Within B1WC, ordered Zn0.5Cd0.5SnO3 (R3, No. 146) is found to have an energy of mixing from CdSnO3 and ZnSnO3 in the R3c structure of 14.32 meV/atom.